An O atom (bonded to 4 Zn; 3.71 Å from the defect) at an O vacancy holding two H (charge +2; as one H on metal and a hydroxyl; the missing O was bonded to 1 In and 3 Zn; nearest metals Zn at 1.9 Å, In at 1.9 Å, Zn at 2.0 Å, Zn at 3.1 Å and Zn at 3.2 Å) in amorphous InGaZnO4 of low density (4.75 g/cm³) was studied in LAK on r2SCAN geometries (remark: such values missed their lab check; a learned potential made the glass), where its ¹⁷O NMR quadrupolar coupling parameter C_Q equals -2.51 MHz.